Calculations on Si4GeC3 (No. 215) with MACE-MPA-0 (machine-learned potential) yield an energy of mixing from SiC and SiGe in the F-43m structure of 354.6 meV/atom.
Calculations on Si2GeC (No. 115) with PET-OMat-S (machine-learned potential) (remark: doubtful: the cell and its end members may not have kept one structure) yield an energy of mixing from SiC and SiGe in the F-43m structure of 405.1 meV/atom.